MACE-MPA-0 (machine-learned potential) predicts that Li2CaPbBr6 (R3) has an atomic volume of 30 A^3/atom.